* Ca2MgS3 (P-3m1): r2SCAN lattice parameter a 3.914 Å, lattice constant c 9.595 Å, ρ 2.618 g cm⁻³, average nearest-neighbor distance ⟨d_NN⟩ 2.744 Å